Computed values

monoclinic MgCa₂Br₆ (C2/m) | r²SCAN+rVV10 | effective hole mass for density of states calculations 1.8 m0 | effective density of states in the valence band at 300 K 6.1e+19 cm^-3 | energy spacing of the two uppermost valence bands 0.20 eV
LaIr4Se8 (R-3m) | DFT-r2SCAN | average La Bader charge 1.81 e | average Ir Bader charge 0.25 e | average Se Bader charge -0.35 e
orthorhombic Ru₃Dy₂Ge₅ (Ibam) | DFT-r2SCAN | Dy 5d projected DOS at the Fermi level (states/eV per Dy atom) 0.12 | Ru 4d projected DOS at the Fermi level (states/eV per Ru atom) 0.21 | Ge 4s projected DOS at the Fermi level (states/eV per Ge atom) 0.010 | Ge 4p projected DOS at the Fermi level (states/eV per Ge atom) 0.086
YbSi2 (P6/mmm) | DFT-r2SCAN (remark: metallic, and in good metals electrons carry most of the heat) | ratio of bulk modulus to shear modulus 2.01 | longitudinal sound velocity 4.38 km s⁻¹ | speed of sound (transverse waves) 2.40 km s⁻¹ | average sound speed v_avg 2.67 km s⁻¹ | Debye temperature 302 K | minimum lattice thermal conductivity κ_min 0.74 W/m·K
LaPd (Pnma) | DFT-r2SCAN | DOS at the Fermi level 0.64 per eV per atom
orthorhombic BiSnGaSr₂ (Pmmn) | r²SCAN+rVV10 | average Sr Bader charge 1.39 e | average Ga Bader charge -0.32 e | average Sn Bader charge -1.04 e | average Bi Bader charge -1.42 e
cuspidine-type Ga₂Pr₄O₉ | DFT-r2SCAN | energy spacing of the two uppermost valence bands 0.00 eV
Ti3V2B6 (Cmmm) | DFT-r2SCAN | shear elastic modulus 225 GPa | tensile modulus 520 GPa | transverse contraction ratio 0.15 | ρ_calc 4.98 g/cm^3 | bulk modulus (K) 250 GPa | universal elastic anisotropy (AU) 0.11
CsKH4 (P1) | DFT-r2SCAN | effective electron mass along a direction 3° from [010] 0.62 m0 | electron effective mass at 8° from the normal to the bc plane 0.87 m0 | electron effective mass at 10° from c* 1.2 m0
trigonal Ir₂CoSc₃ (P3̄m1) | DFT-r2SCAN | N(EF) with SOC 0.27 per eV per atom | cohesive energy Ec including the spin-orbit interaction 5.78 eV/atom
cubic VCr₄CuSe₈ (F4̄3m) | DFT-r2SCAN | shear elastic modulus 32.5 GPa | tensile modulus 85.7 GPa | transverse contraction ratio 0.32 | ρ_calc 5.46 g/cm^3 | bulk modulus (K) 79.4 GPa | universal elastic anisotropy (AU) 0.15
tetragonal Fe₂Y₃B₂N₃ (I4/mmm) | DFT-r2SCAN | mean atomic volume 12 Å3/atom
monoclinic Pd₈TiSb₂ (C2/m) | DFT-r2SCAN | optical absorption per unit volume of a small spherical particle in water between 400 and 700 nm 13 μm²/μm³ | optical absorption per unit volume of a small spherical particle in water between 700 and 1350 nm 4.0 μm²/μm³
ZrNiSi2 (Immm) | DFT-r2SCAN | average interband dielectric loss factor ε″ over the 800–2500 nm band 37
monoclinic InHgS (C2/m) | r²SCAN+rVV10 | E_above_hull 82 meV per atom | atomization energy per atom 2.54 eV/atom | ρ_calc 6.95 g/cm^3 | energy of formation including the spin-orbit interaction -0.367 eV/atom
monoclinic SnZrCa₂N₄ (P2/m) | DFT-r2SCAN | bulk modulus B 163 GPa
tetragonal ZnCdMg₆O₈ (P4/mmm) | DFT-r2SCAN | ratio of bulk modulus to shear modulus 1.59 | longitudinal sound velocity 8.06 km s⁻¹ | speed of sound (transverse waves) 4.72 km s⁻¹ | average sound speed v_avg 5.23 km s⁻¹ | Debye temperature 723 K | minimum lattice thermal conductivity κ_min 2.1 W/m·K
monoclinic Re₂U₂C₃ (C2/m) | DFT-r2SCAN | elastic modulus c11 367 GPa | elastic modulus c12 137 GPa | elastic modulus c13 147 GPa | elastic modulus c22 311 GPa | elastic modulus c23 45.2 GPa | elastic modulus c33 270 GPa
monoclinic NiCo₃As₄ (Pm) | DFT-r2SCAN | Bader volume averaged over Co sites 10.6 Å^3 | Bader volume averaged over Ni sites 10.8 Å^3 | Bader volume averaged over As sites 16.4 Å^3
tetragonal EuCaRb₂Sb₂ (P4̄m2) | r²SCAN+rVV10 | E_above_hull 13 meV per atom | atomization energy per atom 2.93 eV/atom | ρ_calc 4.03 g/cm^3 | energy of formation including the spin-orbit interaction -0.952 eV/atom
Cs2RbPdF6 (I4/mmm) | DFT-r2SCAN | net magnetization 0.0 Bohr magnetons per atom
tetragonal SnIn₂Te₄ (I4̄) | r²SCAN+rVV10 | Bader volume averaged over In sites 23.4 Å^3 | Bader volume averaged over Sn sites 28.8 Å^3 | Bader volume averaged over Te sites 42.9 Å^3
tetragonal Ir₅Mg₃Si₂ (P4/mbm) | DFT-r2SCAN | bulk modulus B 177 GPa
monoclinic AcH₂F₆ (C2/m) | r²SCAN shifted to the HSE06 gap | refractive index extrapolated to infinite wavelength 1.51 | ε∞ 2.27 | real part of the complex refractive index at 589 nm 1.52 | Δn(λ → ∞) 0.201 | Δn(589 nm) 0.228 | Abbe number Vd 36